First-principles data

Q: What does EAM (force field) give for Pd<sub>5</sub>Cu<sub>2</sub> [#12] (remark: without LO-TO splitting)?
A: The highest zone-center phonon is 211 cm⁻¹.

Q: What does DFT (PBEsol) give for Sc5CuSe6S2 [R3m] (+0.5% biaxial strain in the (0001) plane)?
A: The energy relative to the unstrained cell is 0.298 meV/atom and the mean in-plane stress, positive in tension is 0.488 GPa.

Q: What does DFT (PBEsol) give for Pb<sub>2</sub>AgCu<sub>3</sub>Te<sub>6</sub> [#1] (-1.5% uniaxial strain along [001])?
A: The volume is 30 Å³ per atom.

Task: estimate the r²SCAN+D3(BJ) result for ReMo₂S₃Se₃ [P3m1, trigonal].
Answer: formation energy -0.7 eV per atom

Q: What does BEEF-vdW give for Ir<sub>6</sub>NbTi<sub>5</sub> [#71]?
A: The calculated band gap is 0.0 eV.

Q: What does PBEsol+DMFT give for CuFe<sub>2</sub>Zr<sub>3</sub> [#123]?
A: The largest lasting moment of a d shell in the paramagnet is 0.366 μB, the largest instantaneous moment of a d shell is 1.738 μB and the mass enhancement of the quasiparticles is 1.307.

Task: estimate the DFT (LDA) result for cesium tetrafluoroaurate (CsAuF<sub>4</sub>) [#123].
Answer: volume 18 Å³ per atom

Task: estimate the r²SCAN+rVV10 result for TiSnZrS6 [P-31c].
Answer: electron effective mass 0.75 electron masses

Q: What does PBEsol+SOC give for SnCoAu<sub>2</sub> [#216]?
A: The magnetic moment is 0.3 μB per atom.

Task: estimate the hybrid DFT (HSE06) result for AlSr<sub>2</sub>BaO<sub>4</sub>F [#140] (-2.4% biaxial strain in the (110) plane).
Answer: volume 14 Å³ per atom

Task: estimate the hybrid DFT (HSE06) result for cesium manganese bromide (CsMnBr<sub>3</sub>) [#194] (-1% biaxial strain in the (0001) plane) (remark: not the ground state; doubtful).
Answer: hole mass (harmonic mean over directions) 0.941 m_e

Task: estimate the DFT (r2SCAN) result for Mg<sub>4</sub>RbPAs<sub>2</sub> [#123] (on the lattice of CsMg4PAs2).
Answer: bulk modulus 26 GPa

Q: What does PET-MAD-S 1.6 (machine-learned potential) give for Ta<sub>6</sub>ZrC<sub>7</sub> [#12] (+3% biaxial strain in the (001) plane, other dimensions held)?
A: The energy relative to the unstrained cell is 36.18 meV/atom and the mean in-plane stress, positive in tension is 16.08 GPa.

Task: estimate the PET-OMat-S (machine-learned potential) result for MnFe8Pd2Ni [Pmm2].
Answer: volume 12 Å³ per atom

Q: What does DD-r²SCANH give for MgSr<sub>2</sub>O<sub>2</sub>I<sub>2</sub> [#12] (+2% biaxial strain in the (001) plane) (remark: doubtful: the step to a band edge, which was taken from another method's bands, may not hold here)?
A: The calculated band gap is 5.6 eV.

Q: What does DFT (LDA) give for AuBa<sub>2</sub>S<sub>2</sub>Br [#166] (remark: doubtful: it includes the strain energy of another functional's geometry)?
A: The formation energy is -1.6 eV per atom.

Q: What does DFT (PBEsol) give for CaIn2BaCl6 [R3] (on the lattice of CaIn2PbCl6) (remark: doubtful: two programs disagree under PBEsol)?
A: The hole mass (harmonic mean over directions) is 3.222 m_e.

Task: estimate the DFT (r2SCAN) result for Sn<sub>2</sub>PbBaO<sub>6</sub> [#25] (-1.5% biaxial strain in the (010) plane).
Answer: electron effective mass 0.26 electron masses

Task: estimate the DFT (LDA) result for HgCd<sub>2</sub>Mg<sub>2</sub>Te<sub>5</sub> [#8] (-1% biaxial strain in the (001) plane).
Answer: calculated smallest direct gap 0.893 eV

Q: What does r²SCAN+D3(BJ)-ATM give for GaZnAsS [#160] (-0.8% biaxial strain in the (0001) plane)?
A: The volume is 21 Å³ per atom.

Task: estimate the GFN1-xTB (tight binding) result for CdPb<sub>4</sub>Te<sub>5</sub> [#12] (remark: without LO-TO splitting).
Answer: highest zone-center phonon 152 cm⁻¹

Q: What does DFT (PBEsol) give for chalcopyrite-type zinc tin phosphide (+2% biaxial strain in the (001) plane)?
A: The onset of strong absorption (10 per μm) is 1.751 eV, the reflectance at 589 nm is 42.37 %, the refractive index at 589 nm is 4.219, the extinction coefficient at 589 nm is 1.429, the refractive index at 193 nm is 1.199 and the extinction coefficient at 193 nm is 2.526.

Task: estimate the rev-vdW-DF2 result for SnAs<sub>4</sub>Se<sub>7</sub> [#164] (on the lattice of SnSb4Se7).
Answer: density of states within about 0.4 eV of the Fermi level 0.307 states/eV per atom, elastic constant C11 60.43 GPa, elastic constant C12 11.70 GPa, elastic constant C13 0.90 GPa, elastic constant C33 -1.68 GPa and elastic constant C44 9.01 GPa

Task: estimate the DFT (PBEsol) result for W<sub>3</sub>Ti<sub>3</sub>CN<sub>5</sub> [#156].
Answer: formation energy -0.9 eV per atom

Task: estimate the DFT (LDA) result for BrI [#194] (remark: doubtful: it includes the strain energy of another functional's geometry).
Answer: formation energy -0.1 eV per atom
Measurements on BrI (Cmc21) find a formation enthalpy of -10.5 kJ/mol (298 K).

Task: estimate the HSE06@PBE result for PbMgSSe [#160] (-2.4% uniaxial strain along [0001]).
Answer: calculated smallest direct gap 1.522 eV

Task: estimate the hybrid DFT (HSE06) result for NaSbSe<sub>2</sub> [#15].
Answer: calculated band gap 1.2 eV
In experiments on NaSbSe2 (Fm-3m), the band gap is 1.3 eV (298 K, approximate).

Q: What does DFT (PBEsol) give for TiMn<sub>2</sub>NiO<sub>6</sub> [#146]?
A: The bulk modulus is 199 GPa.

Q: What does hybrid DFT (HSE06) give for Cu₄B₄TeSSe₆ [P1, triclinic]?
A: The calculated band gap is 2.2 eV.

Q: What does LDA+SOC give for PdTa [#129] (+1.5% biaxial strain in the (001) plane)?
A: The density of states within about 0.2 eV of the Fermi level is 0.622 states/eV per atom and the mean Fermi velocity is 4.068 10⁵ m/s.

Task: estimate the DFT (PBEsol) result for PdIrLaSb<sub>2</sub> [#129].
Answer: formation energy -0.8 eV per atom

Task: estimate the DFT (PBEsol) result for SrMg2Ag4 [I4/mmm] (+1% uniaxial strain along [110]).
Answer: volume 21 Å³ per atom